Formula	Space group	Case	Theory	Result	observed
AsBi$_2$GaTe$_6$	R$\bar{3}$	-	phonons at Γ and the response to a field (r2SCAN+rVV10)	low-frequency dielectric constant used as input to AMSET 28.9; effective polar-mode energy E$_{po}$ 14 meV	-
Ru$_2$SiV	P4/mmm	(110) face	r²SCAN	surface energy γ 2.13 J/m2	-
S$_3$Ta	P2$_1$/m	-	r2SCAN+rVV10	calculated E$_g$ 0.00 eV	S3Ta (orthorhombic, C2221): band gap 0.14 eV (Peierls (CDW) gap 2Δ, below the Peierls transition, resistivity)
YTiO3F	C2/m	-	r²SCAN	modulus of elasticity in shear 43 GPa; tensile modulus 111 GPa	-
LaSb$_2$Sc	R$\bar{3}$m	-	r²SCAN	cell volume per atom 30.1 Å³ per atom	-
CdSiTe$_4$Tl$_2$	I$\bar{4}$2m	temperature: 600, bands: hse06, carriers: electrons, doping: 19	strained cells' levels (r2SCAN, without spin-orbit coupling)	conduction-band deformation potential 3.1 eV	-
B$_2$BeGeP$_4$	I$\bar{4}$	-	evGW0 from r2SCAN	minimum direct band gap (evGW0) 2.05 eV	-
Co$_2$CuHf$_2$LiSn$_2$	R3m	temperature: 300, bands: hse06, carriers: holes, doping: 19	strained cells' levels (r2SCAN, without spin-orbit coupling)	DP constant for holes 1.1 eV	-
IrOs$_2$Zr$_6$	I4/mmm	-	r²SCAN	calculated E$_g$ 0.00 eV	-
gamma-Cl$_2$Zn	-	-	HSE06+D3	calculated E$_g$ 5.38 eV	-
MoSe$_{10}$Ta$_4$	P$\bar{3}$m1	-	r2SCAN+rVV10	cell volume per atom 21.9 Å³ per atom	-
hexagonal CdSe	-	-	r2SCAN+rVV10	calculated E$_g$ 1.09 eV	band gap 1.74 eV (hexagonal)
CuAu-ordered GaAlN2	P-4m2	temperature: 300, grain: 20	Boltzmann equation in the hybrid HSE06	average κ$_L$ at 300 K (HSE06, BTE) 148.82 W/m-K; lowest directional lattice thermal conductivity at 300 K from the Boltzmann transport equation with HSE06 122.88 W/m-K; HSE06 Boltzmann-transport lattice thermal conductivity anisotropy (highest/lowest direction) at 300 K 1.32; mode-averaged relative phonon linewidth ⟨Γ/ω⟩ (HSE06 + BTE, 300 K) 0.33 %; relative coherence contribution to the lattice thermal conductivity at 300 K (BTE, HSE06) 0.04 %; HSE06 mean lattice thermal conductivity κ$_{lat}$ at 300 K including boundary scattering in 20 nm grains 18.4 W/m-K	-
BMg$_3$N$_3$	P6$_3$/mmc	-	HSE06	calculated E$_g$ 2.59 eV	-
orpiment (As$_2$S$_3$)	-	-	an optimally tuned hybrid with spin-orbit coupling	calculated E$_g$ 2.94 eV	band gap 2.5 eV (monoclinic)
AsBeSSc	P3m1	temperature: 300, grain: 20	Boltzmann equation in r2SCAN+rVV10	Tr(κ$_L$)/3 at 300 K from DFT (r2SCAN) and the Boltzmann transport equation 18.55 W/m-K; lowest directional κ$_L$ at 300 K (r2SCAN, phonon BTE) 16.98 W/m-K; anisotropy factor κ$_{lat}$(max)/κ$_{lat}$(min) at T = 300 K from the BTE with the r2SCAN meta-GGA 1.14; r2SCAN BTE mode-averaged phonon linewidth normalized by frequency at 300 K 0.76 %; off-diagonal share of the lattice thermal conductivity at 300 K from r2SCAN Boltzmann transport 0.41 %; mean phonon thermal conductivity κ$_{ph}$ at 300 K and 20 nm grain size calculated using r2SCAN with van der Waals corrections 5.3 W/m-K	-